Calculated properties

Crystal; Case; Method; Remark; Fermi level above the 4H-SiC VBM at which charge states +2 and +1 have equal formation energy [eV]
(V_O + 2H) near the interface of 4H-SiC(11-20) with overlying SiO2; 0.6 angstroms inside the SiO2 (amorphous) from interface 1; TASK; "one site in one model; one charge is only metastable; the passivant doesn't stay bonded at the defect; a nearby site is lower; a lower state of another sort isn't counted; the defect moves or rebonds away from this site; the same calculation in HSE06 missed its lab check"; -1.26